Simulation summary

We ran vdW-DF-C09 on delta-niobium mononitride and found that its DOS near E<sub>F</sub> (about ±0.2 eV) is 0.492 states/eV per atom.

We ran PBEsol on Fe3Co3Ni2 [Pmmm] (at 2 GPa) and found that its DOS near E<sub>F</sub> (about ±0.2 eV) is 0.981 states/eV per atom, its degree of spin polarisation around E<sub>F</sub> is -42.82 % and its max. atomic spin moment m<sub>s</sub> is 2.527 μB.

When tetragonal TiFe<sub>2</sub>Pd intermetallic [No. 99] is calculated with PBEsol, the DOS near E<sub>F</sub> (about ±0.2 eV) is 0.807 states/eV per atom, the average electron speed at the Fermi level is 2.527 10⁵ m/s, the degree of spin polarisation around E<sub>F</sub> is -57.19 % and the max. atomic spin moment m<sub>s</sub> is 2.886 μB.

We ran GFN1-xTB (tight binding) on rhombohedral Si<sub>5</sub>C<sub>4</sub>Sn [No. 160] (under 15 GPa pressure) and found that its DOS near E<sub>F</sub> (about ±0.2 eV) is 0.308 states/eV per atom.

When monoclinic NiCu<sub>4</sub> intermetallic [No. 12] (+3% (001) biaxial strain, out-of-plane dimension fixed) is calculated with WC, the DOS near E<sub>F</sub> (about ±0.2 eV) is 0.477 states/eV per atom, the E<sub>strain</sub> is 24.12 meV per atom and the mean biaxial stress (tension positive) is 10.70 GPa.

We ran revTPSS on rhombohedral ZrTaC<sub>2</sub> (zirconium tantalum carbide) [No. 166] and found that its DOS near E<sub>F</sub> (about ±0.2 eV) is 0.284 states/eV per atom and its average electron speed at the Fermi level is 7.255 10⁵ m/s.

When CSi2 [Imm2] is calculated with PBE, the DOS near E<sub>F</sub> (about ±0.2 eV) is 0.134 states/eV per atom.

When tetragonal Sr<sub>2</sub>NbTiO<sub>6</sub> (strontium niobium titanium oxide) [No. 87] is calculated with PBE, the DOS near E<sub>F</sub> (about ±0.2 eV) is 0.226 states/eV per atom.

When Ti4HfCN4 [R3m] (+1% uniaxial strain along [11-20]) is calculated with PBE, the DOS near E<sub>F</sub> (about ±0.2 eV) is 0.389 states/eV per atom, the E<sub>strain</sub> is 1.292 meV per atom and the stress along the uniaxial loading direction (positive for tension) is 4.175 GPa.

We ran PBE on hexagonal tungsten mononitride [No. 187] and found that its DOS near E<sub>F</sub> (about ±0.2 eV) is 0.524 states/eV per atom, its average electron speed at the Fermi level is 6.963 10⁵ m/s and its total energy with respect to the P63mc structure is 106.9 meV per atom.

We ran PBE on Y3ScMg4 [Im-3m] and found that its DOS near E<sub>F</sub> (about ±0.2 eV) is 1.289 states/eV per atom, its isotropic shear modulus μ (Hill approximation) is 21.83 GPa, its E<sub>Hill</sub> is 55.96 GPa, its C11 is 53.60 GPa, its C12 is 37.35 GPa and its C44 is 41.21 GPa.

When BaZrFe4P4 [C2/m] (+1.6% biaxial strain in the (100) plane) is calculated with PBE, the DOS near E<sub>F</sub> (about ±0.2 eV) is 0.640 states/eV per atom and the mean biaxial stress (tension positive) is 4.111 GPa.

We ran SCAN on monoclinic HfZr<sub>3</sub>C<sub>4</sub> (hafnium zirconium carbide) [No. 12] and found that its DOS near E<sub>F</sub> (about ±0.2 eV) is 0.130 states/eV per atom.

When tetragonal SrNbO<sub>3</sub> (strontium niobium oxide) [No. 127] is calculated with LAK, the DOS near E<sub>F</sub> (about ±0.2 eV) is 0.246 states/eV per atom.

We ran PBE on rhombohedral CrNbC<sub>2</sub> (chromium niobium carbide) [No. 166] and found that its DOS near E<sub>F</sub> (about ±0.2 eV) is 0.522 states/eV per atom, its average electron speed at the Fermi level is 3.700 10⁵ m/s, its degree of spin polarisation around E<sub>F</sub> is 29.42 % and its max. atomic spin moment m<sub>s</sub> is 1.830 μB.

When orthorhombic NbRuO<sub>4</sub> (niobium ruthenium oxide) [No. 65] (+0.5% equibiaxial strain in (010)) is calculated with PBE, the DOS near E<sub>F</sub> (about ±0.2 eV) is 0.669 states/eV per atom.